DFT results

When a film of CaCN2 (01-12) on ferroelectric orthorhombic ZrO2 (100) is calculated with r2SCAN+rVV10, the separation work is 1.17 J/m2, the smallest cross-interface atomic separation is 2.23 Å and the interface dipole is -1.30 eV.